DFT results

| Formula | Space group | System | Theory | Remark | Surface energy [J/m2] |
|---|---|---|---|---|---|
| Mg₂CdZnO₄(010) surface | Cm | 5.0 Å thick film | DFT-LDA | doubtful: it includes the strain energy of another functional's geometry | 1.43 |
| La₃Zn₂Al(110) surface | P4/mmm | 7.8 Å thick film | HSE | doubtful: it includes the strain energy of another functional's geometry | 0.84 |
| Sr2BiF2 | I4/mmm | (101) surface, 3.9 Å film | SOGGA | doubtful: it includes the strain energy of another functional's geometry | 0.59 |
| MnCoPt₂Ni₂(001) surface | P2/m | 19.0 Å thick film | BEEF-vdW | doubtful: it includes the strain energy of another functional's geometry | 1.28 |
| Ti₃VC₂N₂(010) surface | Cm | 5.9 Å thick film | HISS | doubtful: it includes the strain energy of another functional's geometry | 3.35 |
| CoIn2 | Fddd | (010) surface, 9.4 Å film | GGA-PBEsol | - | 1.06 |
| Ti₆O(010) surface | Cmmm | 8.1 Å thick film | PET-MAD-S 1.6 (machine-learned potential) | - | 2.80 |
| ScBiO₄(001) surface | P2/c | 5.3 Å thick film | HISS | doubtful: it includes the strain energy of another functional's geometry | 1.32 |
| La₂AuGe(110) surface | Fm3̄m | 10.5 Å thick film | HISS+SOC | doubtful: it includes the strain energy of another functional's geometry | 0.76 |
| Sc₆SiSe₅(010) surface | C2/m | 11.5 Å thick film | r²SCAN | - | 0.89 |
| SrCF(010) surface | C2/m | 8.1 Å thick film | vdW-DF3-opt1 | doubtful: it includes the strain energy of another functional's geometry | 0.77 |
| Rb2KAt3 | P-3m1 | (11-20) surface, 7.8 Å film | BEEF-vdW | doubtful: it includes the strain energy of another functional's geometry | 0.21 |